Calculated properties

| Formula | Symmetry | Case | Method | Remark | Result |
|---|---|---|---|---|---|
| RuSi₂ | Fm3̄m | at the lattice parameters of CoSi₂ | PBEsol | - | DOS within ~0.2 eV of EF 0.590 states/eV per atom; Fermi velocity averaged over the Fermi surface 6.494 10⁵ m/s; elastic constant C11 342.8 GPa; elastic constant C12 376.8 GPa; elastic constant C44 -41.09 GPa |
| MnCo2B | Pnma | - | MACE-MPA-0 (machine-learned potential) | - | ΔHf -0.24 eV/atom |
| InAgSi2O6 | I-42m | - | r2SCAN | - | unit cell dimension a 5.027 Å; lattice parameter c 7.258 Å; crystallographic density Dx 6.787 g/cm^3; average nearest-neighbor distance 1.913 Å |
| HfZrN₂ | P3̄m1 | at the lattice parameters of HfMoN₂ | WC | - | DOS within ~0.2 eV of EF 0.435 states/eV per atom; Fermi velocity averaged over the Fermi surface 4.713 10⁵ m/s |
| AgCuO | Cmme | - | LDA | doubtful: the gap is so narrow that the bands may be inverted | electron effective mass 0.72 mₑ |
| SnO₂ (tin dioxide) | - | two-dimensional (2D) nanosheet | PBE | - | average in-plane Young's modulus of the sheet 116.5 N/m |
| W3Mo5N8 | P-3m1 | -1% biaxial strain in the (0001) plane | r2SCAN | - | DOS within ~0.4 eV of EF 0.349 states/eV per atom; E(ε) − E(0) 5.260 meV per atom; average in-plane stress (tensile positive) -8.068 GPa |
| Sc2InAlO6 | R3 | - | PBE | - | direction-averaged hole mass mh (harmonic mean) 1.679 mₑ; GH 78.04 GPa; Young's modulus E in the Hill approximation 204.0 GPa; elastic constant C11 308.2 GPa; elastic constant C12 150.2 GPa |
| NbMoTe₃ | P2₁/m | - | PBEsol | - | DOS within ~0.2 eV of EF 0.554 states/eV per atom |
| HfZr₆CN₆ | Cm | - | LDA | - | unit cell dimension a 10.16 Å; length of lattice vector b 4.533 Å; lattice parameter c 7.180 Å; crystallographic density Dx 8.339 g/cm^3; average nearest-neighbor distance 2.251 Å; ∠(a, c) of the conventional cell 98.14 degrees |
| Bi₂Te₃ (bismuth telluride) | - | two-dimensional (2D) nanosheet | RPBE | - | ionization potential 5.35 eV |
| AgSbO₂ | Pmc2₁ | - | LDA | - | cell volume per atom 14.1 A^3/atom |